Calculated properties

At the r²SCAN level, the (111) surface of CaPd3N (Pm-3m) shows a vacuum work function of 3.98 eV.